First-principles data

- m-ZrO2, vacancy–Ca complex (Vac_O–Ca_Zr), charge -1, spin 1/2, on the O site with 3 Zr at a mean 2.09 Å, about C1 symmetry, nucleus: Zr with 7 O at 2.06 to 2.27 Å, 3.4 Å from the atom with the most spin: r2SCAN on HSE06 geometries (remark: hardly checked against measurements for such a metal; the orbital term is left out, and may be large; the isotropic part lacks core polarization; in a test radical the isotropic part was over 25% off the all-electron value) ⁹¹Zr dipolar hyperfine term T (A∥ = a_iso + 2T) 0.45 MHz
- HfZrO4 (Pc), Sr on Hf's site next to a vacancy of O, polar orthorhombic phase, Hf and Zr in alternate (001) planes, charge +1, spin 1/2, on the O site with 2 Hf and 1 Zr at a mean 2.11 Å, about C1 symmetry, nucleus: Zr with 7 O at 2.06 to 2.29 Å, 2.09 Å from the atom with the most spin: PBEsol on HSE06 geometries (remark: this charge is never the stable one; the isotropic part lacks core polarization) ⁹¹Zr dipolar hyperfine term T (A∥ = a_iso + 2T) 0.40 MHz
- monoclinic HfO2 (P21/c), Ta on Hf's site next to Zr on Hf's site, charge 0, spin 1/2, about C1 symmetry, nucleus: Zr with 7 O at 2.04 to 2.28 Å, part of the defect, 3.4 Å from the atom with the most spin: HSE06 (remark: hardly checked against measurements for such a metal; the isotropic part lacks core polarization) ⁹¹Zr dipolar hyperfine term T (A∥ = a_iso + 2T) 0.49 MHz